Simulation summary

Zn3Cd2S4Se (Cm)
functional: DFT (PBE)
formation energy: -0.7 eV/atom

monoclinic Pt8GeSi3 (No. 6)
functional: PET-OMat-S (machine-learned potential)
formation energy: -0.6 eV/atom

orthorhombic AlRu3 (No. 71)
functional: DFT (PBEsol)
formation energy: -0.1 eV/atom

tetragonal TiZrHfN3 (No. 107)
functional: PET-OMat-S (machine-learned potential)
formation energy: -1.8 eV/atom